DFT results

PBEsol gives Sb-site Bi (Bi_Sb) in rock salt NpSb (1 in every 16 substituted) a substitutional energy of 0.62 eV.
SevenNet-l3i5+D3(BJ) (machine-learned potential) gives Se-site Br (Br_Se) (site 3 of 4) in In3GaSe4 in R3m (1 in every 16 substituted) a substitutional energy of -0.08 eV.
HSE06 gives Ge substituting for Al in Pb2AlTaO6 in R-3 (1 in 4) (remark: doubtful: it includes the strain energy of another functional's geometry) a substitutional energy of 6.18 eV.
HSE06 predicts that Bi-site Hf (Hf_Bi) in pyroxene-type BiGaO3 (1 in every 8 substituted) (remark: doubtful: it includes the strain energy of another functional's geometry) has a substitutional energy of -4.56 eV.
vdW-DF2 gives Au-site Cu (Cu_Au) in SrMgAu2Ge2 in C2/m (1 in every 8 substituted) (remark: doubtful: it includes the strain energy of another functional's geometry) a substitutional energy of 0.33 eV.
AM05 gives C-site B (B_C) in rhombohedral BaCN2 (1 in every 12 substituted) (remark: doubtful: it includes the strain energy of another functional's geometry) a substitutional energy of 1.17 eV.
LDA gives Se-site Sb (Sb_Se) in Zn4S3Se in P63mc (1 in every 6 substituted) (remark: doubtful: it includes the strain energy of another functional's geometry) a substitutional energy of 2.54 eV.
HSE06 gives Ti-site Ta (Ta_Ti) (site 2 of 3) in Ti5Pd in Cmmm (1 in every 20 substituted) a substitutional energy of 0.12 eV.
r2SCAN+D4 predicts that Si-site Li (Li_Si) in Al2SiO5 in Pnnm (1 in every 4 substituted) has a substitutional energy of 10.34 eV.
r2SCAN predicts that Fe-site Sn (Sn_Fe) in Rb3FeO3 in C2/m (1 in every 6 substituted) has a substitutional energy of 0.92 eV.
r2SCAN predicts that Ti-site Zr (Zr_Ti) (site 3 of 3) in HfTi3Al2C2 in P3m1 (1 in every 12 substituted) has a substitutional energy of 0.26 eV.
r2SCAN+SOC gives Mo-site Sn (Sn_Mo) in β-MoB2 (1 in every 8 substituted) (remark: doubtful: it includes the strain energy of another functional's geometry) a substitutional energy of 5.37 eV.
PBEsol predicts that Pt-site Cu (Cu_Pt) in BaPt2 in Fd-3m (1 in every 16 substituted) has a substitutional energy of 1.05 eV.
r2SCAN+rVV10 gives S-site N (N_S) (next to 1 Cu and 3 Ti) in Cu2Ti3CrS8 in R-3m (1 in every 16 substituted) (remark: not the ground state) a substitutional energy of 0.81 eV.
HSE06 predicts that Zr-site Sc (Sc_Zr) in Zr2FeAl3 in R-3m (1 in every 8 substituted) (remark: doubtful: it includes the strain energy of another functional's geometry) has a substitutional energy of -0.19 eV.
r2SCAN+SOC predicts that Lu substituting for W in D019 WIr3 in P63/mmc (1 in 6) (remark: doubtful: it includes the strain energy of another functional's geometry) has a substitutional energy of -1.42 eV.